{"formula": "amorphous Si2N2O with 1.7 NH2, 3.4 OH and 3.4 NH per nm²", "case": "etch step (*N)(*O)2Si(NH2) + HF(g) + HF(g) → (*N)(*O)SiF(NH2) + *OH + HF(g) (HF breaking the Si-O back bond, with a second HF as the proton's relay), at the Si that starts bonded to O at 1.63, O at 1.64, N at 1.71 and N at 1.72 Å, whose 1.63 Å bond breaks, 1.18 nm² cell", "xc": "RPBE//r2SCAN+rVV10", "remark": "not checked against measurements; its edge-sharing tetrahedra may be unusually reactive; one patch of a glass that a learned potential made; one site of one small amorphous model; the surface is metastable, as it has a lower form", "reaction energy ΔEr (free reactants → free products) [eV]": 0.01, "reaction energy from separated reactants to adsorbed products [eV]": -0.25}
{"formula": "otherwise bare Si(001)-(2×1) strained −1.5% in plane", "case": "reaction SiH2Cl* → SiHCl* + H* (decomposition of an adsorbed fragment; the group's H moves to a surface Si atom that is three or more bonds from its site, and its Si atom bonds to a surface Si atom that is two bonds from its site) at the two atoms of one dimer (Si-SiH2Cl and Si-Cl), 2.29 nm² surface cell", "xc": "RPBE//r2SCAN+rVV10", "remark": "not checked against measurements; a bare dimer is flat rather than buckled in some state; the reference surface relaxed to a lower form", "ΔrE [eV]": -0.14, "E_rxn to the product, at the best site located [eV]": -0.83}
{"formula": "dissociation of adsorbed CHCCHCC into adsorbed CCCHCC and H on AlCl-precovered Al/Co-terminated CoAl(110) (5.5 AlCl/nm²)", "case": "surface cell area 0.91 nm²", "xc": "r2SCAN+rVV10//rev-vdW-DF2", "remark": "not checked against measurements; the energy of spin polarization is rev-vdW-DF2's; an adsorbed state may be short-lived; the slab's lower magnetic state isn't used", "ΔE_rxn (species adsorbed separately) [eV]": -0.47}
{"formula": "reaction SiCH3* → CH3* + Si* on Sc/Si-terminated ScSi(010) (axes c < a < b)", "xc": "optB88-vdW//rev-vdW-DF2", "remark": "not checked against measurements", "ΔE_rxn (species adsorbed separately) [eV]": -0.38}
{"formula": "reaction Ti(N(CH3)2)(NH3)(Cp)* → Ti(N(CH3)2)(Cp)* + NH3* on N/Ti-terminated TiN(100)", "xc": "RPBE//rev-vdW-DF2", "remark": "this method puts whole depositions too far uphill", "ΔE_rxn (species adsorbed separately) [eV]": -0.55}
{"formula": "Al(CH3)Cl2(a) → Al(CH3)Cl(a) + Cl(a) on the Al-terminated (100) face of NiAl", "xc": "rev-vdW-DF2", "remark": "this method puts whole depositions too far uphill", "ΔE_rxn (species adsorbed separately) [eV]": 0.03}
{"formula": "the reaction CH3C* → CH3* + C* on Al/Ru-terminated RuAl(110)", "xc": "rev-vdW-DF2", "remark": "not checked against measurements", "ΔE_rxn (species adsorbed separately) [eV]": 0.54}
{"formula": "amorphous Al2O3 with an areal OH density of 7.2 groups/nm²", "case": "reaction O-H* + TiCl4 → O-TiCl3* + HCl (first ligand exchange), 1.11 nm² surface cell", "xc": "RPBE//r2SCAN+rVV10", "remark": "not checked against measurements; one patch of a glass that a learned potential made; other bonds change too", "net reaction energy including product desorption, from separated reactants to separated products [eV]": -0.23, "reaction energy from separated reactants to adsorbed products, before desorption [eV]": -0.06, "product desorption energy [eV]": -0.17}
{"formula": "the reaction cyclo[C(CH(CH2)(CH3))CHCHC(CH3)CHCH]* + O* → cyclo[C(C(CH2)(CH3))CHCHC(CH3)CHCH]* + OH* on Ru(10-15)", "xc": "rev-vdW-DF2", "remark": "not checked against measurements", "ΔE_rxn (species adsorbed separately) [eV]": -0.27}
{"formula": "splitting of surface-bound SiF3CH3 into surface-bound SiF2CH3 and one fluorine adatom on the silicon/titanium-terminated (131) face of C54 TiSi2 (a-axis shortest, c-axis longest)", "xc": "RPBE//rev-vdW-DF2", "remark": "not checked against measurements", "ΔE_rxn (species adsorbed separately) [eV]": -0.78}
{"formula": "the reaction Hf(N(CH3)2)Cp(NH)* → Hf(N(CH3)2)CpN* + H* on Hf/N-terminated HfN(100)", "xc": "r2SCAN+rVV10//rev-vdW-DF2", "remark": "this method puts whole depositions too far uphill", "ΔE_rxn (species adsorbed separately) [eV]": 0.14}
{"formula": "the reaction CH3CH2I* → C2H5* + I* on Ir(111) precovered with 2.9 PF3 per nm²", "case": "1.03 nm² cell", "xc": "optB88-vdW//rev-vdW-DF2", "remark": "not checked against measurements", "ΔE_rxn (species adsorbed separately) [eV]": -1.12}
{"formula": "HI dissociation (HI* → H* + I*) on Al3Ta(110), Al terminated, at an I precoverage of 6.5 per nm²", "case": "surface cell area 1.4 nm²", "xc": "r2SCAN+rVV10//rev-vdW-DF2", "remark": "not checked against measurements; the surface itself rearranges; the layer rearranges into a lower form than its reference; the layer rearranges into a higher form than its reference, and a lower one may exist; an adsorbed state may be short-lived; the layer has a lower arrangement that the search missed; the products may have a lower form, or attract", "ΔE_rxn (species adsorbed separately) [eV]": -0.40}
{"formula": "reaction CH3NC(CH3)NCH2* + O* → CH3NC(CH3)NCH* + OH* on the Cu(111) surface", "xc": "rev-vdW-DF2", "remark": "not checked against measurements", "ΔE_rxn (species adsorbed separately) [eV]": -0.02}
{"formula": "Al(111) surface, no adsorbates or surface termination groups", "case": "reaction Co(C5H5)(CO)* → Co(C5H5)* + CO* (further dissociation; following CoCp(CO)2 → Co(C5H5)(CO)* + CO*; the grafted Co is bonded to three Al of the surface), 1.10 nm² surface cell", "xc": "RPBE//r2SCAN+rVV10", "remark": "not checked against measurements", "ΔrE [eV]": 0.41, "E_rxn to the product, at the best site located [eV]": 0.37}
{"formula": "reaction TaH3Cp2* → TaH3(Cp)* + (Cp)* on N-terminated ε-TaN(10-11)", "xc": "rev-vdW-DF2", "remark": "this method puts whole depositions too far uphill; an adsorbate's ring lies on the surface, and has nearly left its metal", "ΔE_rxn (species adsorbed separately) [eV]": -2.09}